DFT results

- H-passivated Si(110) (one H per top Si atom) in which 7.2 H/nm² have been swapped for I, A = 1.25 nm² per surface cell: r²SCAN+rVV10 (remark: a rebuilt layer, which a real surface needn't reach; from a provisional projection) mean ICOHP for I-Si pairs where the added I binds to 1 Si -5.48 eV, mean BO(I–Si) by ICOBI, added I bonded to 1 Si 0.95